Calculated properties

Crystal & Functional & Hirshfeld charge of W in the first reactant [e] & H–O interatomic distance for the bond undergoing reaction in the second reactant [Å] & Second-reactant Mayer bond order for the H–O bond that undergoes reaction \\
\hline
vapor-phase HCOOH addition to WO2Cl2 producing WO(HCOO)(OH)Cl2 & ωB97X-D3(BJ) & 0.78 & 0.97 & 0.95 \\